When Ge$_2$HfSi$_2$Zr (space group F222, #22) is calculated with PW91 (remark: doubtful: it includes the strain energy of another functional's geometry), the alloy formation enthalpy from the F222 parent compounds ZrGeSi and HfGeSi is -0.622 meV per atom.